ordered BeTe0.5Se0.5 in I-42d
functional: phonons at Γ and the response to a field (r²SCAN+rVV10)
ε_static as supplied to AMSET: 7.9
effective polar phonon energy: 66 meV

Ca3Si2P4 in P21/c
functional: phonons at Γ and the response to a field (r²SCAN+rVV10)
ε_static as supplied to AMSET: 14.4
effective polar phonon energy: 39 meV